DFT results

Within r2SCAN+rVV10, rhombohedral Li4CaSb2 (R-3m, #166) is found to have a bulk modulus B_0 of 35 GPa.

Within DFT (r2SCAN), MnGaAl3 (Imma) is found to have a bulk modulus B_0 of 85 GPa.

NiCrTiS4 (Cm) was studied in DFT (r2SCAN), where its bulk modulus B_0 equals 80 GPa.

Within DFT (r2SCAN), cubic Rh7In (Fm-3m, #225) is found to have a bulk modulus B_0 of 248 GPa.

Within DFT (r2SCAN), trigonal SrMg2N2 (P-3m1, #164) is found to have a bulk modulus B_0 of 102 GPa.

triclinic KNaS2O7 (P-1, #2) was studied in r2SCAN+rVV10, where its bulk modulus B_0 equals 32 GPa.

monoclinic LiMnPO4 (Cc, #9) was studied in r2SCAN+U, where its bulk modulus B_0 equals 60 GPa.

Within DFT (r2SCAN), tetragonal MnCo5Ga2 (I4/mmm, #139) is found to have a bulk modulus B_0 of 190 GPa.

Na3Sc2IrO6 (C2/m) was studied in DFT (r2SCAN), where its bulk modulus B_0 equals 119 GPa.

orthorhombic WOsBe (Ima2, #46) was studied in DFT (r2SCAN), where its bulk modulus B_0 equals 317 GPa.

Within DFT (r2SCAN), tetragonal ZnIn2SnN4 (I-42m, #121) is found to have a bulk modulus B_0 of 144 GPa.

Within DFT (r2SCAN), orthorhombic NbNiB2 (Pnma, #62) is found to have a bulk modulus B_0 of 286 GPa.

Within DFT (r2SCAN), arsenopyrite-type FeSbS is found to have a bulk modulus B_0 of 128 GPa.

monoclinic Ti2V3C4 (C2/m, #12) was studied in DFT (r2SCAN), where its bulk modulus B_0 equals 235 GPa.

Within DFT (r2SCAN), tetragonal PdO (P42/mmc) is found to have a bulk modulus B_0 of 180 GPa.

hexagonal BaFe12O19 (P63/mmc, #194) was studied in r2SCAN+U, where its bulk modulus B_0 equals 182 GPa.